{"formula": "La5YAs6", "sg": "C2/m", "case": "neutral Y interstitial, 36-atom cell, from the pure elements", "xc": "LDA", "remark": "doubtful: it includes the strain energy of another functional's geometry", "E_f [eV]": 1.35}
{"formula": "monoclinic SnPb2MgTe4", "sg": "P2/m", "case": "Mg_i[0], supercell size: 32 atoms, reference: pure elements", "xc": "HSE06", "remark": "doubtful: it includes the strain energy of another functional's geometry", "E_f [eV]": 1.08}
{"formula": "orthorhombic PdRb2P2", "sg": "Cmcm", "case": "P_i[0], supercell size: 30 atoms, reference: pure elements", "xc": "LAK", "remark": "doubtful: it includes the strain energy of another functional's geometry", "E_f [eV]": 0.42}
{"formula": "FeCoPd2", "sg": "I4/mmm", "case": "neutral Fe vacancy, 32-atom cell, from the pure elements", "xc": "PBEsol", "E_f [eV]": 1.68}